## diamond cubic Si, complex formed by copper at an interstitial site and substitutional germanium, charge 0, spin 1/2, about C2v symmetry, nucleus: Ge with 4 Si at 2.39 to 2.44 Å and 1 Cu at 2.79 Å, part of the defect, 2.79 Å from the atom with the most spin
HSE06 results
remark: probably depends on the cell's size
spin density integrated over the atom's Voronoi cell: 0.009 electrons
l = 0 projected spin population in the atom's PAW sphere: 0.004 electrons
integrated p spin density inside the atomic PAW sphere: -0.001 electrons
d-projected spin magnetization within the atom's PAW sphere: 0.002 electrons

## beta-SiC, substitutional platinum impurity at the silicon site, 3C polytype, charge +1, spin 1/2, about C1 symmetry, nucleus: Si with 4 C at 1.86 to 1.88 Å, 3.12 Å from the atom with the most spin
r2SCAN on HSE06 geometries results
spin density integrated over the atom's Voronoi cell: 0.015 electrons

## β-Si3N4 (space group P63/m), Se on N's site, charge +2, spin 1/2, on the N site with 3 Si at a mean 1.73 Å, about C3h symmetry, nucleus: Si with 3 N at 1.68 to 1.69 Å and 1 Se at 2.25 Å, 2.25 Å from the atom with the most spin, mean of 3 alike
HSE06 results
spin density integrated over the atom's Voronoi cell: 0.001 electrons
l = 0 projected spin population in the atom's PAW sphere: -0.001 electrons
integrated p spin density inside the atomic PAW sphere: -0.004 electrons
d-projected spin magnetization within the atom's PAW sphere: 0.001 electrons

## hexagonal La2O3, complex formed by a lanthanum monovacancy and a substitutional silicon impurity at the lanthanum site, charge -1, spin 1/2, about C1 symmetry, nucleus: La with 7 O at 2.36 to 2.88 Å, 4.56 Å from the atom with the most spin
HSE06 results
remark: this charge is never the stable one
spin density integrated over the atom's Voronoi cell: 0.004 electrons
l = 0 projected spin population in the atom's PAW sphere: 0.001 electrons
integrated p spin density inside the atomic PAW sphere: 0.002 electrons
d-projected spin magnetization within the atom's PAW sphere: 0.001 electrons

## HfZrO4 (space group Pc, #7), complex formed by an oxygen monovacancy and a substitutional aluminum impurity at the zirconium site, polar orthorhombic phase, Hf and Zr in alternate (001) planes, charge 0, spin 1/2, on the O site with 2 Hf and 2 Zr at a mean 2.19 Å, about C1 symmetry, nucleus: Hf with 6 O at 2.03 to 2.25 Å, 3.44 Å from the atom with the most spin
DD-PBE0 on HSE06 geometries results
spin density integrated over the atom's Voronoi cell: 0.126 electrons

## orthorhombic Si2N2O (space group Cmc21, #36), complex formed by a substitutional phosphorus impurity at the silicon site and a substitutional aluminum impurity at the silicon site, charge -1, spin 1/2, about C1 symmetry, nucleus: Si with 1 O at 1.62 Å and 3 N at 1.71 to 1.73 Å, 2.98 Å from the atom with the most spin
PBEsol on HSE06 geometries results
remark: this charge is never the stable one
spin density integrated over the atom's Voronoi cell: 0.009 electrons

## zinc-blende GaP (space group F-43m, #216), complex formed by a gallium monovacancy and a substitutional tellurium impurity at the phosphorus site, charge -1, spin 1/2, about Cs symmetry, nucleus: P with 4 Ga at 2.36 to 2.38 Å, 3.79 Å from the atom with the most spin, mean of 2 alike
PBEsol on HSE06 geometries results
spin density integrated over the atom's Voronoi cell: 0.046 electrons

## hexagonal GaN, complex formed by fluorine at an interstitial site and a substitutional indium impurity at the gallium site, charge 0, spin 1/2, about C1 symmetry, nucleus: Ga with 4 N at 1.90 to 1.93 Å, 1.9 Å from the atom with the most spin
PBEsol on HSE06 geometries results
remark: this charge is never the stable one
spin density integrated over the atom's Voronoi cell: -0.002 electrons

## alpha-Al2O3 (space group R-3c), Sc on Al's site, charge +1, spin 1/2, about C1 symmetry, nucleus: Sc with 6 O at 1.98 to 2.12 Å, part of the defect, 4.29 Å from the atom with the most spin
DD-PBE0 on HSE06 geometries results
spin density integrated over the atom's Voronoi cell: 0.001 electrons

## baddeleyite (ZrO2), substitutional rhodium impurity at the zirconium site, charge +1, spin 1, about C1 symmetry, nucleus: Zr with 7 O at 2.03 to 2.32 Å, 3.45 Å from the atom with the most spin
DD-PBE0 on HSE06 geometries results
spin density integrated over the atom's Voronoi cell: 0.001 electrons

## rutile SnO2 (space group P42/mnm, #136), complex formed by a substitutional nitrogen impurity at the oxygen site and a substitutional gallium impurity at the tin site, charge -1, spin 1/2, about C2v symmetry, nucleus: Sn with 5 O at 2.07 to 2.09 Å and 1 N at 2.11 Å, 2.11 Å from the atom with the most spin, mean of 2 alike
PBEsol on HSE06 geometries results
spin density integrated over the atom's Voronoi cell: -0.005 electrons

## C-type Y2O3, substitutional chlorine impurity at the oxygen site, charge -1, spin 1, about C1 symmetry, nucleus: Y with 6 O at 2.27 to 2.33 Å, 3.62 Å from the atom with the most spin
DD-PBE0 on HSE06 geometries results
spin density integrated over the atom's Voronoi cell: 0.110 electrons

## diamond-cubic Ge (space group Fd-3m, #227), indium–vacancy pair, at the measured lattice, charge 0, spin 1/2, about C2h symmetry, nucleus: Ge with 3 Ge at 2.46 to 2.50 Å and 1 In at 2.87 Å, with the most spin, mean of 2 alike
DD-PBE0 on HSE06 geometries results
remark: probably depends on the cell's size; sensitive to the k-mesh
spin density integrated over the atom's Voronoi cell: 0.107 electrons

## monoclinic HfO2 (space group P21/c, #14), complex formed by an oxygen monovacancy and a substitutional sulfur impurity at the oxygen site, charge -1, spin 1/2, on the O site with 3 Hf at a mean 2.08 Å and the O site with 3 Hf at a mean 2.08 Å, about C1 symmetry, nucleus: Hf with 6 O at 2.04 to 2.31 Å and 1 S at 2.40 Å, 4.46 Å from the atom with the most spin
r2SCAN on HSE06 geometries results
remark: this charge is never the stable one
spin density integrated over the atom's Voronoi cell: 0.018 electrons

## monoclinic InGaZnO4 (space group P2/m, #10), complex formed by antisite zinc on the gallium sublattice and a substitutional hafnium impurity at the indium site, Ga and Zn ordered in rows, charge +1, spin 1/2, on the In site with 6 O at a mean 2.19 Å, about Cs symmetry, nucleus: Hf with 7 O at 2.08 to 2.33 Å, part of the defect, 6.18 Å from the atom with the most spin
r2SCAN on HSE06 geometries results
spin density integrated over the atom's Voronoi cell: 0.000 electrons

## cubic InP (space group F-43m, #216), complex formed by hydrogen at an interstitial site and a phosphorus monovacancy, charge +1, spin 1/2, about Cs symmetry, nucleus: P with 4 In at 2.55 to 2.60 Å, 2.6 Å from the atom with the most spin
PBEsol on HSE06 geometries results
remark: this charge is never the stable one
spin density integrated over the atom's Voronoi cell: 0.046 electrons